DFT results

the elementary step BH2OH* + * → BH2* + OH* on Mo(321) was studied in rev-vdW-DF2 (remark: this method missed its lab check), where its activation barrier relative to the adsorbed reactant equals 0.30 eV and its transition-state energy relative to the gas-phase reactant equals -1.79 eV. F atom transfer from adsorbed SiH2F to the Si-terminated TaSi2(10-12) surface, leaving SiH2* was studied in RPBE//rev-vdW-DF2 (remark: the surface itself rearranges), where its activation barrier relative to the adsorbed reactant equals 0.36 eV. Within RPBE//rev-vdW-DF2, the reaction CH3CH2I* → CH2CH2I* + H* on Ru(0001) precovered with 1.9 (EtCp) per nm² (1.59 nm² cell) (remark: the saddle is mainly another motion than the bond's breaking; a reactant or product has no intact minimum; further bonds break past the saddle) is found to have an activation barrier relative to the adsorbed reactant of 0.09 eV. Within optB88-vdW//rev-vdW-DF2, H transfer from adsorbed cyclo[C(CH3)CH2CH2CH2CH] to the Si-terminated PtSi(011) surface (indexed with b < a < c) to form adsorbed cyclo[C(CH3)CH2CH2CHCH] (remark: the same calculation in rev-vdW-DF2 missed its lab check; the saddle is mainly another motion than the bond's breaking) is found to have an activation barrier relative to the adsorbed reactant of 1.15 eV and a transition-state energy relative to the gas-phase reactant of -0.66 eV. Within r2SCAN+rVV10//rev-vdW-DF2, the reaction CNH* → NH* + C* on Si-terminated hexagonal MoSi2(10-11) (remark: the same calculation in rev-vdW-DF2 missed its lab check) is found to have an activation barrier relative to the adsorbed reactant of 1.54 eV. decomposition of adsorbed AlH(CH3)Cl to adsorbed AlHCl and adsorbed CH3 on Al/Ni-terminated NiAl(110) was studied in RPBE//rev-vdW-DF2, where its activation barrier relative to the adsorbed reactant equals 0.86 eV and its transition-state energy relative to the gas-phase reactant equals -0.33 eV. Within r2SCAN+rVV10//rev-vdW-DF2, the reaction CH3CH2CH(a) → CH3CH2C(a) + H(a) on Al-terminated γ-TiAl(110) (remark: the same calculation in rev-vdW-DF2 missed its lab check; the slab's lower magnetic state isn't used) is found to have an activation barrier relative to the adsorbed reactant of 0.45 eV. the reaction PF3* → PF2* + F* on Ni-terminated δ-Ni2Si(100) (axes b < a < c) was studied in r2SCAN+rVV10//rev-vdW-DF2 (remark: the same calculation in rev-vdW-DF2 missed its lab check), where its activation barrier relative to the adsorbed reactant equals 1.28 eV and its transition-state energy relative to the gas-phase reactant equals -0.70 eV. ring cleavage of surface-bound cyclo[C(O)CCHCHCCHCHCH2] to give the open-chain species CCHCHCCHCHCH2CO* on Rh(211) was studied in rev-vdW-DF2 (remark: this method missed its lab check), where its activation barrier relative to the adsorbed reactant equals 0.31 eV. the formation of Mo(NH2)F3* and H* from Mo(NH3)F3* on the Mo/N-terminated β-Mo2N(001) slab was studied in rev-vdW-DF2 (remark: this method missed its lab check), where its activation barrier relative to the adsorbed reactant equals 0.65 eV. Within RPBE//rev-vdW-DF2, bond cleavage in Si3H8* giving SiH3SiHSiH3* + H* on Si-terminated C54-TiSi2(111) after preadsorption of 10.3 Cl atoms nm⁻² (lateral cell area: 1.36 nm²) (remark: the surface itself rearranges; the layer rearranges into a lower form than its reference; an adsorbed state may be short-lived; it may split as it lands; the layer has a lower arrangement that the search missed; counts from the reactant's rearranged layer; the top may be too high, as its layer is in a higher form than the reactant's; may include a further rebuilding of the surface; the reactant is unbound in this method, so this means little) is found to have an activation barrier relative to the adsorbed reactant of 2.97 eV. CH3CH(CH3)NC(CH2)NCH(CH3)CH3(a) → CH3CH(CH3)NC(CH2)NC(CH3)CH3(a) + H(a) on NiSi(111)-Ni/Si was studied in optB88-vdW//rev-vdW-DF2 (remark: the same calculation in rev-vdW-DF2 missed its lab check; the barrier may be too low, as DFT didn't follow the whole path), where its activation barrier relative to the adsorbed reactant equals 1.19 eV. the reaction MoI2* → MoI* + I* on Si-terminated Mo3Si(110) was studied in r2SCAN+rVV10//rev-vdW-DF2 (remark: the same calculation in rev-vdW-DF2 missed its lab check), where its activation barrier relative to the adsorbed reactant equals 0.54 eV. SiH3SiH2* decomposition to SiH3* + SiH2* on an Si-terminated IrSi(011) slab with axes labelled so that b < a < c was studied in optB88-vdW//rev-vdW-DF2 (remark: the same calculation in rev-vdW-DF2 missed its lab check; an adsorbate has partly split; further bonds break past the saddle), where its activation barrier relative to the adsorbed reactant equals 0.70 eV. *SiClCH3 → *SiCH3 + *Cl over Ni(111) was studied in r2SCAN+rVV10//rev-vdW-DF2 (remark: the same calculation in rev-vdW-DF2 missed its lab check), where its activation barrier relative to the adsorbed reactant equals 0.13 eV. Within optB88-vdW//rev-vdW-DF2, the reaction C2H2* → 2 CH* on Ir(111) (remark: the same calculation in rev-vdW-DF2 missed its lab check) is found to have an activation barrier relative to the adsorbed reactant of 0.67 eV and a transition-state energy relative to the gas-phase reactant of -2.22 eV. the reaction AlH2(N(CH3)3)* → AlH(N(CH3)3)* + H* on Al-terminated θ-CuAl2(001) was studied in r2SCAN+rVV10//rev-vdW-DF2 (remark: the same calculation in rev-vdW-DF2 missed its lab check; the surface itself rearranges), where its activation barrier relative to the adsorbed reactant equals 0.51 eV. the splitting of surface-bound WF into adsorbed tungsten and fluorine atoms on W(110) was studied in RPBE//rev-vdW-DF2, where its activation barrier relative to the adsorbed reactant equals 1.13 eV. Within RPBE//rev-vdW-DF2, the reaction Rh(CH2CHCH2)2* → Rh(CH2CHCH2)(CH2CHCH)* + H* on Al/Rh-terminated RhAl(110) is found to have an activation barrier relative to the adsorbed reactant of 0.36 eV. the surface reaction SiF2I2* → SiF2I* + I* on the Si-terminated MnP-type RhSi(011) surface (axes b < a < c) was studied in r2SCAN+rVV10//rev-vdW-DF2 (remark: the same calculation in rev-vdW-DF2 missed its lab check), where its activation barrier relative to the adsorbed reactant equals 0.29 eV and its transition-state energy relative to the gas-phase reactant equals -0.44 eV. Within RPBE//rev-vdW-DF2, the reaction Si2Cl6* → SiCl2SiCl3* + Cl* on Si-terminated CoSi2(111) (remark: the reactant is unbound in this method, so this means little) is found to have an activation barrier relative to the adsorbed reactant of 1.33 eV. HCN(a) → CN(a) + H(a) on CoAl(110)-Al/Co was studied in RPBE//rev-vdW-DF2, where its activation barrier relative to the adsorbed reactant equals 0.88 eV and its transition-state energy relative to the gas-phase reactant equals -0.59 eV. SiH3CH3* → CH3* + SiH3* on Si-terminated tetragonal WSi2(112) was studied in r2SCAN+rVV10//rev-vdW-DF2 (remark: the same calculation in rev-vdW-DF2 missed its lab check), where its activation barrier relative to the adsorbed reactant equals 1.19 eV and its transition-state energy relative to the gas-phase reactant equals 0.87 eV. the reaction Ta(NH2)(HI)* → Ta(NH2)* + HI* on N-terminated ε-TaN(10-11) was studied in rev-vdW-DF2 (remark: this method missed its lab check), where its activation barrier relative to the adsorbed reactant equals 0.36 eV. H atom transfer from adsorbed CH3CCHCCH3 to the Al-terminated RuAl(100) surface, leaving CH3CCHCCH2* was studied in optB88-vdW//rev-vdW-DF2 (remark: the same calculation in rev-vdW-DF2 missed its lab check), where its activation barrier relative to the adsorbed reactant equals 1.24 eV. Within RPBE//rev-vdW-DF2, the reaction SiN(C(CH3)(NCH3))(CH3)* → Me-amd* + Si* on Ru/Si-terminated CsCl-type RuSi(110) (Me-amd: N,N'-dimethylacetamidinate) (remark: the barrier may be far too high, as the path may not begin at the reactant's lowest pose) is found to have an activation barrier relative to the adsorbed reactant of 0.61 eV. the reaction Ti(CH3)2Cp2* → Ti(CH2)(CH3)Cp2* + H* on Si-terminated TiSi(210) (axes b < c < a) was studied in r2SCAN+rVV10//rev-vdW-DF2 (remark: the same calculation in rev-vdW-DF2 missed its lab check; the barrier may be too low, as DFT didn't follow the whole path), where its activation barrier relative to the adsorbed reactant equals 1.11 eV and its transition-state energy relative to the gas-phase reactant equals -0.02 eV. Within rev-vdW-DF2, the reaction Sc(Me-amd)3* → Sc(CH3NC(CH3)NCH2)(Me-amd)2* + H* on Al/Sc-terminated Al3Sc(111) (Me-amd: N,N'-dimethylacetamidinate) (remark: this method missed its lab check) is found to have an activation barrier relative to the adsorbed reactant of 0.92 eV and a transition-state energy relative to the gas-phase reactant of -1.71 eV. the reaction Al(N(CH3)2)(C2H5)* → Al(N(CH3)2)* + C2H5* on Al-terminated Al3Ti(110) was studied in RPBE//rev-vdW-DF2 (remark: the top lies below the separated reactants or products), where its activation barrier relative to the adsorbed reactant equals 0.77 eV.